Compound & Space group & Theory & Mean atomic volume [Å³/atom] \\
\hline
SrHfBi2Sb4 & P4/mmm & PET-OMat-S (machine-learned potential) & 28.5 \\
Cu$_4$ICl$_3$ & P$\bar{4}$3m & DFT (PBEsol) & 20.4 \\